SevenNet-l3i5 (machine-learned potential) gives substitutional In on the Ge site (site 5 of 6) in ordered Ge₀.₇₅Si₀.₂₅ (P3m1) (substituted fraction x = 1/24) a substitution energy E_sub of 0.61 eV. GGA-PBEsol predicts that YNbPd(110) surface (I4mm) (11.4-Å-thick slab) has a surface energy σ of 1.41 J/m². HSE06@PBE gives a sheet of ordered Hf₀.₅Zr₀.₅Se₂ (P2/c) (1 monolayer) a VBM depth below vacuum of 6.02 eV. r²SCAN predicts that ordered In₀.₅Al₀.₅As₀.₇₅Sb₀.₂₅ (Pm) (remark: doubtful: it includes the strain energy of another functional's geometry) has a formation enthalpy of -0.40 eV per atom. GGA-PBEsol predicts that ordered Hf₁.₅Zr₁.₅CN₂ (Amm2) (remark: doubtful: it includes the strain energy of another functional's geometry) has an energy relative to the composition-weighted average of Zr₃CN₂ and Hf₃CN₂ in their I4/mmm forms of -0.818 meV atom⁻¹. GGA-PBE predicts that a neutral vacancy on the F sublattice in YTeF (R-3m) (24-atom cell, μ_i = μ_i(pure element)) (remark: doubtful: it includes the strain energy of another functional's geometry) has an energy of formation of 4.55 eV. PBE+D3(BJ) gives substitutional Sb on the Te site (site 1 of 5) in ordered HfSe₀.₇₅Te₁.₂₅ (P3m1) (substituted fraction x = 1/15) an a-axis lattice constant of 3.802 Å, a unit-cell edge length c of 25.56 Å, an average distance from the dopant site to its 3 nearest neighbors of 2.898 Å and a ΔV_atom/V_atom of -1.236 %. GGA-PBEsol predicts that InGa2AsP2 (Cc) has a formation enthalpy of -0.30 eV per atom. r²SCAN predicts that orthorhombic ruthenium diboride(100) surface (5.7-Å-thick slab) has a surface energy σ of 2.65 J/m². HSE06@PBE gives GeSi₂N₄ (P2₁/m) a calculated direct band gap of 5.367 eV. GGA-PBEsol predicts that substitutional Al on the Zn site (site 2 of 4) in Mg₂Zn₄S₃Se₃ (P3m1) (substituted fraction x = 1/12) has a substitution energy E_sub of 0.82 eV. GGA-PBE predicts that the (010) surface of WIrO4 (Cmmm) (13.5 Å film) has an average distance from each atom to its closest neighbor of 1.975 Å, a slab thickness between the outermost nuclei of 12.64 Å and a shortest interatomic distance d_min of 1.921 Å. GGA-PBE predicts that PtNiTe₂(11-20) surface (R3m) (5.8-Å-thick slab) has a work function Φ of 4.72 eV. GGA-PBEsol predicts that corundum-type indium sesquioxide(0001) surface (9.8-Å-thick slab) (remark: doubtful: it includes the strain energy of another functional's geometry) has a surface energy σ of 1.12 J/m². GGA-PBEsol gives lithium metavanadate (C2/c) a mean bond length at the Li site for 6-fold coordination of 2.241 Å. PBEsol+D3(BJ) gives AlBN₂(11-20) surface (R3m) (5.7-Å-thick slab) a VBM depth below vacuum of 5.34 eV.